Computed values

Q: What does r2SCAN+rVV10 give for a free-standing (011) film of 8 cation layers cut from polar orthorhombic (Pca21) ZrO2 (polar axis c, 1×2 cell, with 3 × (F⁻ added on the positive face and O replaced by F on the negative face) per 76 Å² cell) (remark: not checked against measurements; it may have no barrier to the lower form; only metastable)?
A: The mean bond length in cation layer 1 (counted from the polarization's positive face) is 2.084 Å, the mean bond length in cation layer 2 (counted from the polarization's positive face) is 2.155 Å, the mean bond length in cation layer 3 (counted from the polarization's positive face) is 2.156 Å, the mean bond length in cation layer 4 (counted from the polarization's positive face) is 2.158 Å, the mean bond length in cation layer 5 (counted from the polarization's positive face) is 2.153 Å and the mean bond length in cation layer 6 (counted from the polarization's positive face) is 2.147 Å.

Task: estimate the PBEsol + Boltzmann transport with a constant mean free path result for Zr5AgSb3 [P63/mcm] (r2SCAN structure) (remark: not checked against measurements).
Answer: transverse orbital magnetoresistance Δρ/ρ (averaged over three axes, with field times mean free path at 100 T nm) 3.3 %, transverse orbital magnetoresistance Δρ/ρ (averaged over three axes, with field times mean free path at 1000 T nm) 70 %, longitudinal orbital magnetoresistance Δρ/ρ (averaged over three axes, with field times mean free path at 100 T nm) 1.4 % and longitudinal orbital magnetoresistance Δρ/ρ (averaged over three axes, with field times mean free path at 1000 T nm) 23 %

Task: estimate the ωB97M-V//ωB97X-D3(BJ) result for the gas-phase dissociation (SiMe2O)3⁺ → C6H17O3Si3⁺ (SMILES [CH2][Si]1(C)O[Si](C)(C)O[Si](C)(C)O1) (rearranged) + H (parent molecule: hexamethylcyclotrisiloxane) (remark: not checked against measurements).
Answer: dissociation energy at 0 K 1.22 eV

Task: estimate the RPBE ΔSCF on r2SCAN+rVV10 geometries result for a surface Co atom (bonded to 7 Si, and to N of the adsorbate; 0.2 Å below the adsorbate-free surface's top heavy atom) beside intact adsorbed N2 on bare CoSi2(111), ending in a Si-Co-Si trilayer (coverage 0.91 per nm²) (remark: its lab check passed, but had no case like this; its calibration, in a metal, may not carry over).
Answer: core-level Co 2p3/2 binding energy (from the Fermi level, calibrated to one measured line) 778.71 eV

Q: What does ωB97X-D3(BJ) give for gaseous Cr(PF3)2⁺ (sextet, cation of: bis(trifluorophosphine)chromium)?
A: The Hirshfeld charge on the Cr atom is 0.42 e, the Hirshfeld charge on each trifluorophosphine ligand is 0.29 e, the Hirshfeld spin population on the Cr atom is 4.75 and the Hirshfeld spin population on each trifluorophosphine ligand is 0.12.

Task: estimate the rev-vdW-DF2//r2SCAN+rVV10 result for a full inhibitor layer of (dimethylamino)trimethylsilane (bound by SiMe3(NMe2) → SiC5H14N* + ½ H2) on Co (0001), bare (1.47 nm² supercell, coverage of 2.0 molecules/nm²) (remark: r2SCAN+rVV10 missed its lab check on layers' densities and losses).
Answer: mean reaction energy per molecule -0.48 eV and reaction energy of putting back the most weakly held molecule -0.38 eV

Task: estimate the HSE06 (partly with r2SCAN force constants) + T-matrix and Boltzmann transport result for the chromium interstitial in c-elemental silicon (1 × 10^20 defects per cm^3, each with charge +1 and 5 unpaired electrons, no phonon scattering by free carriers) (remark: the same calculation in r2SCAN missed its lab check on dopants that give free carriers; leaves out scattering by the defect's spin or reorientation).
Answer: lattice thermal conductivity at 300 K (free paths limited by boundaries to 20 nm) 13.2 W/(m K), lattice thermal conductivity at 300 K (free paths limited by boundaries to 100 nm) 25.3 W/(m K) and lattice thermal conductivity at 300 K (free paths limited by boundaries to 1000 nm) 42.3 W/(m K)

Task: estimate the r2SCAN+rVV10 result for H2O adsorbed on a full inhibitor layer of acetic acid (bound by AcOH + OH* → C2H3O2* + H2O; 5.6 per nm²) on Cu2O(100) with 5.6 bridging OH/nm² (model of native copper oxide) (1.43 nm² periodic slab model) (remark: this method missed its lab check on layers' densities and losses; the reference surface relaxed to a lower form).
Answer: molecular adsorption energy (negative if bound) -0.49 eV

Task: estimate the rev-vdW-DF2 result for CCHCHCHCH(C)O adsorbed on the Ru (10-15) facet (remark: this method missed its lab check).
Answer: formation energy (against CH4(g), H2O(g) and H2(g)) 4.85 eV

Q: What does PBE0-D3(BJ)//ωB97X-D3(BJ) give for the gas-phase dissociative electron attachment e⁻ + AlH(NEtMe2) → Al(NEtMe2) + H⁻ (remark: not checked against measurements)?
A: The thermochemical threshold energy at 0 K is 2.33 eV.

Task: estimate the PBEsol result for the band of the wag of CH2 bonded to two C (one mode per cell) at the reacting site after the step O-H* + Si(nPr)Cl3 → O-Si(nPr)Cl2* + HCl on Q³ α-cristobalite SiO2(101) surface (4.9 SiOH nm⁻²) (slab model with a cell area of 1.6 nm²) (remark: not checked against measurements; the product may have lower forms).
Answer: infrared intensity (per cell, field normal to the surface) 0.2 km/mol

Task: estimate the scalar-relativistic r2SCAN result for a pair of neutral K and Ga atoms in vacuum (Φ = V/VC, with VC the bare-nucleus Coulomb repulsion, lowest electronic state found) (remark: not checked against measurements).
Answer: screening function (1.8 Å apart) 0.00104, screening function (2 Å apart) 0.000556, screening function (2.2 Å apart) 0.000253, screening function (2.4 Å apart) 6.6e-05, screening function (2.6 Å apart) -3.97e-05 and screening function (2.8 Å apart) -0.000142

Q: What does rev-vdW-DF2 with HSE06 band edges give for C on O's site in rutile TiO2 [P42/mnm] (with the pure elements as reservoirs) (remark: an unsure finite-size correction; not checked against measurements)?
A: The formation energy with Fermi level in mid gap is 1.33 eV and the most stable charge with Fermi level in mid gap is 6 e.

Task: estimate the ωB97M-V//PBE0-D3(BJ) result for the gas-phase reaction BCl2(O2CH) → BHCl2 + CO2 (remark: not checked against measurements).
Answer: activation enthalpy at 298 K (one step) 166.9 kJ/mol, Gibbs energy of activation at 298 K and 1 bar (one step) 172 kJ/mol, Gibbs energy of activation at 500 K and 1 bar (one step) 175 kJ/mol and Gibbs energy of activation at 700 K and 1 bar (one step) 179 kJ/mol

Q: What does PBEsol ΔSCF on r2SCAN geometries give for an O atom (bonded to 1 Si at 1.60 Å and 1 Mo at 1.95 Å with an angle of 151°; 2.0 Å into the amorphous SiO2 from the electrode's outer plane) in a stack of amorphous SiO2 layer between (110)-oriented molybdenum electrodes with an additional 1.8 oxygen atoms per square nanometre (remark: atoms' shifts narrowly missed their lab check; one small model of the interface; the stack has a lower, rebuilt form; the shift's zero is unsure by a few tenths of an eV)?
A: The core-level O 1s binding-energy shift (relative to the mean line 3 to 5.5 Å from the metal in the amorphous SiO2) is -1.81 eV, the initial-state part of the O 1s shift (relative to the mean line 3 to 5.5 Å from the metal in the amorphous SiO2) is -0.30 eV and the final-state (screening) part of the O 1s shift (relative to the mean line 3 to 5.5 Å from the metal in the amorphous SiO2) is -1.51 eV.

Task: estimate the r2SCAN result for a fluorine–titanium defect pair (F_O–Ti_Hf) in baddeleyite-type hafnium(IV) oxide (most stable geometry for each charge state) (remark: the supercell may bias an open shell's anisotropy; not checked against measurements).
Answer: slope of the formation energy with tensile biaxial strain in the (001) plane (charge -1, Fermi level at the valence band top) -22 meV/% and slope of the formation energy with tensile strain under uniaxial stress along [100] (charge -1, Fermi level at the valence band top) -64 meV/%

Q: What does r2SCAN+rVV10 give for a freestanding Hf0.5Zr0.5O2 membrane with (101) faces and 12 cation layers, derived from the polar oIII polymorph (Pca2_1) (polar c axis, layer-by-layer Hf/Zr ordering, OH⁻ and H⁺ adsorbed on the positive and negative faces respectively, each at 1 per 37 Å²) (remark: not checked against measurements; sensitive to the arrangement of H)?
A: The vacuum level at the polarization's positive face minus that at its negative face is 0.42 eV and the change in ionisation energy from the bare film (from the bulk band edge, mean of both faces) is -0.54 eV.

Q: What does PBE0-D3(BJ)//ωB97X-D3(BJ) give for the gas-phase dissociative ionization e⁻ + B(vinyl)Cl2 → BCl2 + C2H3⁺ + 2 e⁻ (remark: not checked against measurements)?
A: The thermochemical threshold energy at 0 K is 13.55 eV.

Task: estimate the PBE0-D3(BJ)//ωB97X-D3(BJ) result for dissociative electron attachment to gas-phase Lu(OH)3 forming OH⁻ and Lu(OH)2 (remark: not checked against measurements).
Answer: thermochemical threshold energy at 0 K 3.35 eV

Q: What does r2SCAN+rVV10 give for hydroxylated rutile SnO2(110), with 4.7 terminal OH and 4.7 bridging OH per nm², after adsorbing 0.8 HCl per nm² (in-plane supercell area: 1.29 nm2) (remark: sensitive to the slab's thickness)?
A: The mean Bader charge (added H bonded to 1 O) is 0.66 e and the mean H-O bond length (added H bonded to 1 O) is 1.042 Å.

Q: What does HSE06 give for Pca21-phase HfO2 doped with 6.25% Y and 3.12% Ti (cation-site basis) and containing 1.56% compensating O vacancies (O-site basis) (cell and ions relaxed to zero stress, single Hf29Y2TiO63 SQS cell) (remark: not checked against measurements)?
A: The calculated band gap (counting any defect levels) is 4.42 eV.

Task: estimate the RPBE//r2SCAN+rVV10 result for the etch reaction 1/2 Y2O3(s) + 3 Hhfac(g) → Y(hfac)3(g) + 1.5 H2O(g) of bulk solid Y2O3 [Ia-3] (remark: only r2SCAN+rVV10 has a lab check's verdict).
Answer: overall reaction energy per atom removed -1.07 eV

Task: estimate the LAK + defect scattering theory result for off-center F on Al's site in Ni2Al3 [P-3m1] (the 2d Al site) (remark: not checked against measurements).
Answer: residual resistivity in the dilute limit (averaged over directions) 29.8 μΩ cm per at.%

Task: estimate the DD-PBE0 on HSE06 geometries result for B on Si's site next to C on Si's site in β-Si3N4 [P63/m] (charge 0, spin 1/2, about C1 symmetry, nucleus: N with 3 Si at 1.75 to 1.76 Å, 2.78 Å from the atom with the most spin).
Answer: isotropic ¹⁴N hyperfine coupling a 6.19 MHz, axial ¹⁴N hyperfine coupling b (A∥ = a + 2b) 3.92 MHz, quadrupole coupling eQVzz/h of ¹⁴N -1.96 MHz and net spin on the atom (in its Voronoi cell) 0.067 electrons

Q: What does r2SCAN+rVV10 give for the reaction [C6H13S]* + MoCl5 → Cl* + [C6H13S]MoCl4 at a full inhibitor layer of hexanethiol (bound by HexSH + OH* → C6H13S* + H2O; 4.5 per nm²), less one molecule per cell, on amorphous Al2O3 with 7.2 OH per nm² (1.11 nm² cell) (remark: not checked against measurements; one patch of a glass that a learned potential made; the separated products may be too high; the slab has a lower form)?
A: The reaction energy (from the separated reactants to the separated products) is -0.24 eV.

Q: What does r2SCAN give for an O atom (bonded to 4 In; 3.29 Å from the defect) at an O vacancy holding two H (charge +2; as one H on metal and a hydroxyl; the missing O was bonded to 3 In; nearest metals In at 1.8 Å, In at 2.2 Å, In at 2.3 Å, In at 3.7 Å and In at 3.7 Å) in amorphous In-Ga-O with In:Ga = 3:1 (remark: not checked against measurements; a learned potential made the glass; without the cell's charged background, about 0.2 eV higher per unit of positive charge; with the core hole its sign may differ)?
A: The initial-state O 1s binding-energy shift (relative to its element's mean in the defect-free film) is -0.01 eV and the initial-state O 1s binding-energy shift (relative to the same atom without the defect) is 0.21 eV.

Task: estimate the r2SCAN+rVV10//rev-vdW-DF2 result for the decomposition SiF2I* → SiFI* + F* over Si-terminated PtSi(011), indexed with b < a < c (remark: not checked against measurements).
Answer: reaction energy (each species adsorbed separately) -0.25 eV

Task: estimate the scalar-relativistic MP2 result for a pair of neutral Na and Cs atoms in vacuum (lowest state found, head-on (180° c.m. scattering), c.m. energies) (remark: not checked against measurements; the basis may hold a barely bound electron too tightly).
Answer: distance of closest approach (at 3000 eV) 0.3512 Å

Q: What does ωB97X-D3(BJ) give for gaseous Ir(acac)(CO) (name: (acetylacetonato)(carbonyl)iridium)?
A: The shortest Ir-O distance (center to ligand) is 1.952 Å, the longest Ir-O distance (center to ligand) is 2.015 Å, the Ir-C distance (center to ligand) is 1.833 Å, the smallest C-Ir-O angle is 90 degrees, the largest C-Ir-O angle is 175 degrees and the O-Ir-O angle is 94 degrees.

Task: estimate the r2SCAN + Boltzmann transport result for cubic CaCu4In [F-43m, #216] (remark: this method missed its lab check).
Answer: electron mean free path at 295 K, as ρλ over the phonon-limited resistivity 8.23 nm and current-weighted electron mean free path at 295 K 9.36 nm

Q: What does r2SCAN+rVV10 give for the ligand transfer O* + SF4 → O-SF3* + F*, which hands F to a top Co atom (originally bonded to 5 O) on bare CoO(100) (1.42 nm² cell) (remark: not checked against measurements; a higher saddle may lie on the way; a surface atom is also pulled from its site)?
A: The activation barrier (from the adsorbed state) is 1.30 eV.

Task: estimate the r2SCAN-D4/SMD//B3LYP-D4 result for the aqueous reaction HF + H10O7Si5 (SMILES O[Si]1(O)O[SiH2]O[SiH2]O[SiH2]O[SiH2]O1) → SiF(OH)2(OSiH2OSiH2OSiH2OSiH2OH) (non-ionized species at 1 mol·L⁻¹ in pure water, solvent not modeled explicitly) (remark: checked against only a few measurements; the continuum hydrates HF too weakly).
Answer: Gibbs energy of reaction at 25 °C -14.4 kJ/mol